DFT results

According to LAK, PbSi₄C₃Ge₂ (Imm2) has a N(E) within ~0.2 eV of E_F of 0.124 states/eV per atom.
According to r2SCAN+rVV10, PoSe2 (R-3m) has a calculated smallest valence-to-conduction band gap at the same k-point of 0.588 eV.
According to r2SCAN, Y₃FeIn₅ (P6̄2m) (remark: not the ground state) has a mean atomic volume of 23.9 Å³ per atom.
At the PET-OMAD-S (machine-learned potential) level, Ag₂PdSn (P2₁/m) ([010]–[100] shear strain: +1.5%) shows a strain-induced change in total energy of 0.141 meV/atom and a shearing stress of 0.159 GPa.
At the EAM (force field) level, Co₃CuAl₃ (R3m) (+1.5% strain applied along the [0001] axis) (remark: doubtful: it relaxed to a cell whose proportions differ from the given one's by over 8%) shows a mean atomic volume of 13.5 Å³ per atom.
According to LDA, C₅FeO₅ (C2/c) (under biaxial strain of +2% in the (001) plane, other dimensions fixed) has a m_e* of 5.16 m0.
According to DD-r2SCANH, C14H6Mn2O6 (P-1) (at 1.5 GPa) has a calculated E_g of 5.42 eV.
At the r2SCAN level, a sheet of GeBiGaTe₄ (remark: doubtful) shows an EA of 4.75 eV.
At the PET-OMat-S (machine-learned potential) level, CrFe3 (Pm-3n) shows a Voigt–Reuss–Hill shear modulus of 96.11 GPa, a modulus of elasticity (Hill average) of 251.1 GPa, a C11 of 424.5 GPa, a C12 of 111.5 GPa, a C44 of 68.59 GPa and a VRH Poisson's ratio of 0.306.
At the PBEsol level, Fe₈Co₃Pt₂Ni₃ (Amm2) (-1.6% (100) biaxial strain) shows a mean atomic volume of 11.3 Å³ per atom.
At the PBEsol level, Co₃NiCu₂ (P4mm) (+1% (001) biaxial strain) shows a length of lattice vector a of 2.483 angstrom, a lattice parameter c of 10.48 angstrom, a mass density of 9.313 g/cm^3, an average nearest-neighbor distance ⟨d_NN⟩ of 2.436 angstrom, a minimum distance from Cu to its nearest neighbors of 2.483 angstrom and a longest Cu–X distance (X = first-shell neighbor) of 2.530 angstrom.
At the BLYP level, LiAuAl₂Se₄ (I4̄2m) shows an enthalpy of formation of -0.95 eV/atom.